Formula  System  Theory  Remark  Result
pair of neutral In and Sn atoms in vacuum  lowest potential curve found, separated-atom asymptote set to zero  scalar-relativistic MP2  not checked against measurements  pair interaction energy at an interatomic distance of 1.6 Å 19.93 eV; pair interaction energy at an interatomic distance of 1.8 Å 7.844 eV; pair interaction energy at an interatomic distance of 2 Å 2.418 eV; pair interaction energy at an interatomic distance of 2.2 Å -0.034 eV; pair interaction energy at an interatomic distance of 2.4 Å -1.387 eV
pair of neutral B and Co atoms in vacuum  lowest potential curve found, separated-atom asymptote set to zero  scalar-relativistic MP2  not checked against measurements  pair interaction energy at an interatomic distance of 0.8 Å 44.08 eV